First-principles data

Formula & Case & Functional & Remark & VEA [eV] & Adiabatic electron affinity (AEA) [eV] & Negative-ion vertical detachment energy [eV] \\
\hline
gaseous FeCl2(CO)2 & name: dicarbonyldichloroiron & CCSD(T)//ωB97X-D3(BJ) & not checked against measurements; spin-contaminated & 1.56 & 2.50 & 3.03 \\